| Crystal | Space group | Case | Functional | Remark | Result |
|---|---|---|---|---|---|
| charge-compensated Cr-doped tetragonal HfO2 (P42/nmc) with Cr on 12.5% of cation sites and vacancies on 3.12% of O sites | - | stress-free, one quasi-random Hf28Cr4O62 cell | HSE06 | the same calculation in r2SCAN+rVV10 missed its lab check; the tetragonal cell is distorted, and is tetragonal only on average | orientationally averaged static dielectric constant, clamped cell 25.1; smallest principal component of the clamped static dielectric tensor 19.8; intermediate principal static dielectric constant (strain-clamped) 26.1; maximum principal static dielectric constant, strain-clamped 29.5 |
| Ti2AlN | P63/mmc | interstitial H, another low site, H next to 3 Al and 2 Ti, 1.72 Å from the nearest ideal Al site | r2SCAN | not checked against measurements | energy above the r2SCAN ground-state configuration (H coordinated by 1 Al and 3 Ti, ZPE not included) 0.15 eV |
| the gas-phase dissociative electron attachment e⁻ + PCl5 → PCl4⁻ + Cl | - | - | CCSD(T)//ωB97X-D3(BJ) | not checked against measurements | thermodynamic energy threshold E_thr at 0 K -1.33 eV |
| TiH(g) + e⁻ → Ti⁻(g) + H(g) | - | - | PBE0-D3(BJ)//ωB97X-D3(BJ) | not checked against measurements | thermodynamic energy threshold E_thr at 0 K 2.17 eV |
| surface step NH3* + F* → NH2* + HF* on the (211) face of iridium | - | - | harmonic transition-state theory on RPBE//rev-vdW-DF2 | a lower minimum lies just before the saddle | log10 of the site-normalized forward rate constant in s⁻¹ at unit coverages, 200 °C 5.9; log10 of the site-normalized forward rate constant in s⁻¹ at unit coverages, 300 °C 7.1; log10 of the site-normalized forward rate constant in s⁻¹ at unit coverages, 400 °C 8.0 |
| IrCuAl2 | Cmme | r2SCAN structure, axes a < c < b | LAK | - | ballistic conductance per unit area across the (001) plane 0.0555 ×10¹⁵ S/m²; ballistic conductance per unit area across the (100) plane 0.103 ×10¹⁵ S/m²; ballistic conductance per unit area across the (010) plane 0.0915 ×10¹⁵ S/m²; ballistic conductance per unit area across the (110) plane 0.107 ×10¹⁵ S/m²; ballistic conductance per unit area across the (101) plane 0.0963 ×10¹⁵ S/m²; ballistic conductance per unit area across the (011) plane 0.0712 ×10¹⁵ S/m² |
| IrAl | Pm-3m | freestanding NW (wire axis ∥ [111], D = 0.44 nm), 6 atoms per repeat, as Al3Ir3 | r2SCAN | magnetic here, unlike the bulk, perhaps spuriously | mean change in bond length after relaxation, relative to the as-cut structure -3.4 %; max. NW cross-sectional width (nucleus to nucleus) 2.5 Å |
| clean (0001) facet of Ru | - | reaction [C4H7O]* + Hf(OtBu)4 → OtBu* + [C4H7O]Hf(OtBu)3* (Hf(OtBu)4 = tetrakis(tert-butoxo)hafnium) at a full inhibitor layer of butanal (bound by butanal → C4H7O* + ½ H2; 3.8 per nm²), 1.57 nm² cell | optB88-vdW//r2SCAN+rVV10 | not checked against measurements; from a constrained structure, not a true saddle | apparent barrier (transition state vs. separated reactants) 2.21 eV; barrier height measured from the adsorbed state 3.59 eV |
| monoclinic β-Ga2O3 (C2/m) with 8.33% of the Ga atoms replaced by Zr (3.2×10²¹ cm⁻³) | - | periodic array of neutral dopants, site beside 6 O, at the undoped r2SCAN lattice, no spin-orbit coupling | LAK on r2SCAN geometries | not checked against measurements | shift of the valence band maximum on doping, referenced to the host atomic cores -0.146 eV; unfolded weight at the valence band edge Ev 91 %; Zr contribution to the valence band maximum 0.2 %; change in CBM energy due to doping, with the host atom cores as reference 0.141 eV; spectral weight retained by the conduction band edge 91 %; projection of the CBM state onto Zr 1.9 % |
| ordered Hf0.5Zr0.5O2 | Pc | N_i defect, polar orthorhombic phase, Hf and Zr in alternate (001) planes, charge +3, atom: Hf with 7 O at 1.98 to 2.29 Å and 1 N at 2.38 Å, 2.4 Å from the defect | PBEsol ΔSCF on r2SCAN geometries | such values missed their lab check, which had only other elements; the frozen core may make Hf's shifts 10 to 20% too large | Hf 4f core-level shift relative to the perfect crystal 0.64 eV |
| baddeleyite-type HfO2 | - | Re_Hf defect, net spin 1 μB at charge -4 and 0 μB at charge -5 | HSE06 | an unsure charge correction; such barriers missed their lab check, and real ones can be far lower | classical e⁻ capture barrier (CCD curve crossing, q_initial = -4) 0.01 eV; non-radiative electron-capture barrier by Marcus theory, starting from charge state -4 0.01 eV |
| the reaction Si2H6* → 2 SiH3* on Mo(110) precovered with 10.7 O per nm² | - | 1.12 nm² cell | harmonic transition-state theory on RPBE//rev-vdW-DF2 | the layer has a lower arrangement that the search missed; the layer rearranges into a higher form than its reference, and a lower one may exist | log10 of the reactive sticking coefficient at 300 °C, neglecting site blocking by the layer -13.5 |
| ferroelectric Pca2_1 Hf0.5Zr0.5O2(001) film sandwiched between Mo-terminated MoN(0001) electrodes under short-circuit conditions | - | 8 cation planes thick, ordered alloy, NiAs-type MoN strained to fit the film, abrupt single-domain model, polarization counted from cubic fluorite | PBEsol on r2SCAN+rVV10 geometries | the same calculation in HSE06 missed its lab check; the electrode is strained by up to 8.1% | Φn (P pointing away from the interface) 1.11 eV; Schottky barrier for electrons ΦBn (P toward the contact) 1.81 eV; hole injection barrier at the electrode from which the polarization points away 2.94 eV; Schottky barrier for holes ΦBp (P toward the contact) 2.24 eV |
| gas-phase reaction GaH2(NEtMe) → GaH2 + NEtMe | - | - | PBE0-D3(BJ) | not checked against measurements | ΔH_diss(298 K) of the bond 320.9 kJ mol⁻¹; reaction entropy at 298 K and 1 bar 175 J/(mol K) |
| wurtzite GaN with Mg on 16.7% of the cation sites and Nb on 8.33% of the cation sites | - | stress-free, one quasi-random Ga36Mg8Nb4N48 cell, single domain | HSE06 | not checked against measurements | C11 310 GPa; C12 125 GPa; C13 100 GPa; C33 309 GPa; C44 85 GPa |
| dissociation of CF3COOH⁻ into CF2C(O)OH and F⁻ in the gas phase | - | parent molecule: trifluoroacetic acid | ωB97M-V//ωB97X-D3(BJ) | not checked against measurements; the ion is at best metastable | reaction energy for dissociation at 0 K 1.64 eV |